Simulation summary

According to DFT-r2SCAN, the Ta2BeB2(301) surface (#127) has an E_surf of 2.9 J/m².